Calculated properties

H interstitial close to the Si(001)/Al2O3 interface, interface 1 (upper (001) face of Si, against Al2O3), 3.7 Å deep in Si, 2 bonded Si neighbours when charged +1, 1 when charged -1 | HSE06 (remark: one site in one model) | net spin moment (charge state -1): 0.00 μB | length of the H atom's shortest bond, to Si (charge state -1): 1.697 Å | intrinsic atomic orbital (IAO) charge of the H atom (charge state -1): -0.23 e
clean Ge(100)-p(2×2) with buckled dimers, band of the antisymmetric C-H stretch of CH3 bonded to N (the higher in wavenumber of 2 such; 11 modes per cell) at the reacting site after the step Hf(NMe2)4 → Hf(NMe2)3* + NMe2*, simulation cell of 1.3 nm² | rev-vdW-DF2 (remark: the product may have lower forms) | harmonic wavenumber (intensity-weighted mean): 2966 cm-1
rutile SnO2 [P42/mnm], Nb on Sn's site next to Zn on Sn's site, charge 0, spin 1/2, about Cs symmetry, nucleus: O with 2 Sn at 2.14 to 2.17 Å and 1 Zn at 2.27 Å, with the most spin | HSE06 | isotropic ¹⁷O hyperfine coupling a: -51.3 MHz | axial ¹⁷O hyperfine coupling b (A∥ = a + 2b): -134 MHz | quadrupole coupling eQVzz/h of ¹⁷O: -14.0 MHz | field-gradient asymmetry η: 0.37 | net spin on the atom (in its Voronoi cell): 0.921 electrons | net s spin on the atom (in its PAW sphere): 0.013 electrons
one Sn adatom on Cl/Si(100)-(2×1) with Cl–Si–Si–Cl dimers | HSE06+D3(BJ)//r2SCAN+rVV10 (remark: the same calculation in r2SCAN+rVV10 missed its lab check on metal adatoms; the adatom is metastable, as it's lower once it enters or rearranges the surface; D3's coefficients switch near this geometry) | adsorption energy from the free atom (negative if bound): -1.468 eV